DFT results

We ran rVV10 on a LiSrP(11-20) slab (P63/mmc, #194) (8.7 Å film) and found that its calculated smallest direct gap is 0.826 eV.
When a film, in (001) orientation, of LiYbO2 (about 7 Å thick) is calculated with DFT (PBEsol) (remark: 4f levels left out), the calculated smallest direct gap is 3.186 eV.
When a Cs2SnCl3Br(100) slab (I4mm, #107) (5.5 Å film) is calculated with DFT (PBEsol), the calculated smallest direct gap is 2.798 eV.
We ran HISS on the (001) surface of RuPS (P21/c) (5.4 Å film) and found that its calculated smallest direct gap is 1.006 eV.
When a Cs2TeI4(101) slab (I4/mmm, #139) (19.3 Å film) is calculated with r2SCAN meta-GGA, the calculated smallest direct gap is 1.876 eV.
We ran HSE06 hybrid DFT on the (001) surface of CsO3 (P21/c) (3.9 Å film) (remark: doubtful: the cells may differ in a second way, such as a distortion that only some of them made, so their differences needn't come from the stated change) and found that its calculated smallest direct gap is 0.524 eV.
When a film, in (100) orientation, of MgBiS2Br (about 13 Å thick (on the ordered crystal's own axes), with In for the outermost Bi) is calculated with HSE06 hybrid DFT, the calculated smallest direct gap is 2.780 eV.
We ran HISS+SOC on a Cu2InAlTe4(100) slab (I-4, #82) (12.2 Å film) and found that its calculated smallest direct gap is 1.872 eV.
When an YAgSe2(11-20) slab (P-3m1, #164) (12.1 Å film) is calculated with r2SCAN meta-GGA, the calculated smallest direct gap is 1.944 eV.
We ran HSE06+D3 on a 2D sheet of InSiTe3 (P-31m, #162) (2 layers) and found that its calculated smallest direct gap is 1.330 eV.
We ran HSE06 hybrid DFT on an ordered ZnS0.25Se0.75(11-20) slab (P3m1, #156) (5.9 Å film) and found that its calculated smallest direct gap is 3.391 eV.
We ran r2SCAN meta-GGA on a BaWO4(001) slab (P21/m, #11) (7.3 Å film) and found that its calculated smallest direct gap is 2.957 eV.